Compound	Symmetry	Method	Largest atomic magnetic moment [μ_B]	Magnetization [T]	Ferromagnetic stabilization energy relative to the lowest competing magnetic order [meV per magnetic atom]
tetragonal Fe8CoMg3O16	I-42d, No. 122	r2SCAN+U	4.03	1.42	-31